Simulation summary

[harmonic transition-state theory on r²SCAN+rVV10//rev-vdW-DF2] the reaction CH3C(O)CHC(CH2)O* → CH2C(O)CHC(CH2)O* + H* on Mo(111) (remark: the same calculation in rev-vdW-DF2 missed its lab check on barriers): 200 °C forward rate constant, log10(k/s⁻¹) = 11.2, 300 °C forward rate constant, log10(k/s⁻¹) = 11.4, 400 °C forward rate constant, log10(k/s⁻¹) = 11.6, log10 k_b (s⁻¹ per site, unit coverages) at 300 °C = 6.2